Formula & Symmetry & Functional & Result \\
\hline
Ti2Pt2SnGe & Pm & r²SCAN & mean Ti Bader volume 10.7 Å^3; mean Pt Bader volume 25.6 Å^3; mean Sn Bader volume 21.1 Å^3; mean Ge Bader volume 18.2 Å^3 \\
HfNi$_2$Sb & P6$_3$/mmc, hexagonal & r²SCAN & Ni 3d contribution to N(E$_F$) in states per eV per Ni atom 0.71; Hf 5d contribution to N(E$_F$) in states per eV per Hf atom 0.72; Sb 5s contribution to N(E$_F$) in states per eV per Sb atom 0.019; Sb 5p contribution to N(E$_F$) in states per eV per Sb atom 0.35 \\
Co$_2$NbScSb$_2$ & Pmn2$_1$, orthorhombic & HSE & computed E$_g$^dir 1.27 eV; computed fundamental gap including spin–orbit effects 1.19 eV; computed minimum direct band gap with spin-orbit coupling 1.27 eV \\
AlPdYb & Pnma, orthorhombic & r²SCAN & reflectance at 450 nm 59 %; reflectance at 550 nm 62 %; reflectance at 633 nm 60 %; reflectance at 650 nm 60 % \\
Ca3Mn2WO9 & P21/c & r2SCAN+U shifted to the HSE06 gap & zero-frequency electronic refractive index 2.45; high-frequency relative permittivity 5.98; index of refraction at 589 nm 2.73; Δn (long-wavelength limit) 0.067; optical anisotropy Δn (589 nm) 0.798; lowest photon energy with direct absorption coefficient α$_{dir}$ ≥ 1 μm⁻¹ 1.75 eV \\
Y6NiCu2 & Immm & r²SCAN & density of states at the Fermi energy 0.87 per eV per atom \\
AgCrRb$_2$H$_6$ & P$\bar{3}$m1, trigonal & r²SCAN & magnetic moment 0.0 μB/atom \\
CsNa$_2$Be$_6$B$_5$O$_{15}$ & C2, monoclinic & r²SCAN & mean Cs Bader volume 38.5 Å^3; mean Na Bader volume 8.9 Å^3; mean Be Bader volume 1.3 Å^3; mean B Bader volume 1.7 Å^3; mean O Bader volume 16.3 Å^3 \\
Y6C2TeSe3 & C2/m & r²SCAN & interband ε$_2$ at 0.5 eV 11; interband ε$_2$ at 0.75 eV 7.0; interband ε$_2$ at 1 eV 11; interband ε$_2$ at 1.25 eV 6.0; interband ε$_2$ at 1.5 eV 3.6; interband ε$_2$ at 2 eV 4.6 \\
Ru$_3$K$_2$O$_8$ & C2/m, monoclinic & r2SCAN shifted to the HSE06 gap & zero-frequency electronic refractive index 2.92; high-frequency relative permittivity 8.54; index of refraction at 589 nm 2.60; Δn (long-wavelength limit) 1.494; optical anisotropy Δn (589 nm) 1.098; lowest photon energy with direct absorption coefficient α$_{dir}$ ≥ 1 μm⁻¹ 1.47 eV \\
AmRbPS$_4$ & P2$_1$/m, monoclinic & r2SCAN+rVV10 & magnitude of the Am spin magnetic moment with spin-orbit coupling 6.29 Bohr magnetons; net spin moment μ$_S$ from a spin-orbit calculation 6.86 μB per formula unit \\
Sc$_4$GeCSb & Cmcm, orthorhombic & r²SCAN & density of states at the Fermi energy 0.68 per eV per atom \\